compound	space group	experiment	theory	result
La16CoO16Se3S8	Cm, no. 8	-	r2SCAN	ρ 5.60 g cm⁻³; ΔE vs. competing phases 94 meV per atom; cohesive energy of the solid 6.36 eV/atom
Na2SnSe3	P21/c	Na2SnSe3 (orthorhombic): density = 3.86 g/cm³ (single crystal, calculated from X-ray cell)	PBEsol	ρ 4.06 g cm⁻³; ΔE vs. competing phases 28 meV per atom
SrMg4Pd	Cmcm	-	r2SCAN	ρ 3.22 g cm⁻³; ΔE vs. competing phases 38 meV per atom; cohesive energy of the solid 2.41 eV/atom; density of states at the Fermi level 0.56 per eV per atom
CsSmSiS4	P2_12_12_1, no. 19	CsSmSiS4 (orthorhombic): density = 3.814 g/cm³ (single crystal, X-ray density)	r2SCAN+rVV10	ρ 3.87 g cm⁻³; ΔE vs. competing phases -53 meV per atom
C15 CaPt2	Fd-3m, no. 227	-	PBEsol	ρ 13.00 g cm⁻³; ΔE vs. competing phases -113 meV per atom; density of states at the Fermi level 0.76 per eV per atom
Ca2Cu2Sn3	Cmcm, no. 63	-	r2SCAN+rVV10	ρ 5.88 g cm⁻³; ΔE vs. competing phases 40 meV per atom; cohesive energy of the solid 3.73 eV/atom; density of states at the Fermi level 0.36 per eV per atom
TlBa8Cr7F40	P1, no. 1	-	r2SCAN+U	ρ 5.07 g cm⁻³
Hg2Mo2O7	P-1	-	r2SCAN	ρ 7.05 g cm⁻³; ΔE vs. competing phases -7 meV per atom; cohesive energy of the solid 4.55 eV/atom
Y2GaSn	P2_1/m, no. 11	-	PBEsol	ρ 6.12 g cm⁻³; ΔE vs. competing phases 0 meV per atom; density of states at the Fermi level 0.71 per eV per atom
Sr2Pd3As3	Immm, no. 71	-	r2SCAN	ρ 7.06 g cm⁻³; ΔE vs. competing phases -7 meV per atom; cohesive energy of the solid 4.01 eV/atom; density of states at the Fermi level 0.30 per eV per atom
In7OsV8O32	C2/m	-	r2SCAN	ρ 4.94 g cm⁻³; ΔE vs. competing phases 19 meV per atom; cohesive energy of the solid 5.40 eV/atom
Ba3Ti3O8	Cmcm	-	r2SCAN+rVV10	ρ 5.71 g cm⁻³; ΔE vs. competing phases 18 meV per atom; cohesive energy of the solid 6.48 eV/atom; density of states at the Fermi level 0.24 per eV per atom
Cd3BeTe4	I-42m, no. 121	-	r2SCAN+rVV10	ρ 5.69 g cm⁻³; ΔE vs. competing phases 15 meV per atom; cohesive energy of the solid 2.71 eV/atom
sulvanite-type Cu3TaTe4	-	-	r2SCAN+rVV10	ρ 6.90 g cm⁻³; ΔE vs. competing phases 229 meV per atom; cohesive energy of the solid 3.88 eV/atom
perovskite NdScO3	-	density = 6.122 g/cm³ (perovskite, from unit-cell volume)	r2SCAN	ρ 6.08 g cm⁻³; ΔE vs. competing phases -47 meV per atom
Cu2CdSiTe2Se2	C2, no. 5	-	r2SCAN	ρ 5.63 g cm⁻³; cohesive energy of the solid 3.23 eV/atom
Cd2Zn2Te3Se	C2, no. 5	-	r2SCAN+rVV10	ρ 5.73 g cm⁻³; ΔE vs. competing phases 23 meV per atom; cohesive energy of the solid 2.61 eV/atom
Li2ZnSnS4	Pc, no. 7	Li2ZnSnS4 (phase not stated): density = 3.173 g/cm³ (calculated from X-ray cell)	r2SCAN	ρ 3.16 g cm⁻³; ΔE vs. competing phases -23 meV per atom; cohesive energy of the solid 3.50 eV/atom
CaAg6Ga2	P4/mmm, no. 123	-	r2SCAN	ρ 8.05 g cm⁻³; ΔE vs. competing phases 33 meV per atom; cohesive energy of the solid 2.94 eV/atom; density of states at the Fermi level 0.33 per eV per atom
Y6CuAg2	P-62m, no. 189	-	r2SCAN+rVV10	ρ 5.67 g cm⁻³; cohesive energy of the solid 4.18 eV/atom; density of states at the Fermi level 0.98 per eV per atom
Y2GaS	Cmcm, no. 63	-	r2SCAN+rVV10	ρ 5.22 g cm⁻³; ΔE vs. competing phases 2 meV per atom; cohesive energy of the solid 5.26 eV/atom; density of states at the Fermi level 0.38 per eV per atom
Ce2OsSi	R3m, no. 160	-	r2SCAN	ρ 10.05 g cm⁻³; ΔE vs. competing phases 46 meV per atom; cohesive energy of the solid 5.71 eV/atom
Na2Mn2C12O12·2H2O	P2_1/c, no. 14	-	r2SCAN	ρ 2.33 g cm⁻³; ΔE vs. competing phases 143 meV per atom; cohesive energy of the solid 5.47 eV/atom
La3Co2TlSn6	Cmmm	-	r2SCAN+rVV10	ρ 8.17 g cm⁻³; ΔE vs. competing phases 13 meV per atom; cohesive energy of the solid 4.35 eV/atom; density of states at the Fermi level 0.51 per eV per atom